Simulation summary

h-BN in P6$_3$/mmc, No. 194, (H$_{\mathrm{i}}$–H$_{\mathrm{i}}$) defect complex, at the measured lattice, charge -1, spin 1/2, about C2h symmetry, nucleus: N with 3 B at 1.44 to 1.46 Å, 3.15 Å from the atom with the most spin, mean of 4 alike
functional: r2SCAN on HSE06 geometries
remark: this charge is never the stable one
¹⁴N NQCC: -0.12 MHz
spin density integrated over the atom's Voronoi cell: 0.004 electrons

AlN, (V$_{\mathrm{Al}}$–V$_{\mathrm{N}}$) defect complex, charge +1, spin 1/2, about C1 symmetry, nucleus: N with 3 Al at 1.79 to 1.82 Å, 3.4 Å from the atom with the most spin
functional: r2SCAN on HSE06 geometries
remark: the sign means little, as η is near 1
¹⁴N NQCC: -0.33 MHz

GaN, (Al$_{\mathrm{Ga}}$–V$_{\mathrm{Ga}}$) defect complex, charge -1, spin 1, about C1 symmetry, nucleus: N with 3 Ga at 1.86 to 1.87 Å, 3.47 Å from the atom with the most spin
functional: r2SCAN on HSE06 geometries
¹⁴N NQCC: -1.41 MHz
spin density integrated over the atom's Voronoi cell: 0.118 electrons

α-Al$_2$O$_3$ in R$\bar{3}$c, No. 167, (C$_{\mathrm{O}}$–N$_{\mathrm{O}}$) defect complex, charge +2, spin 1/2, about C1 symmetry, nucleus: N with 1 C at 1.41 Å and 4 Al at 1.92 to 2.25 Å, part of the defect, 1.41 Å from the atom with the most spin
functional: r2SCAN on HSE06 geometries
¹⁴N NQCC: 2.92 MHz
spin density integrated over the atom's Voronoi cell: 0.133 electrons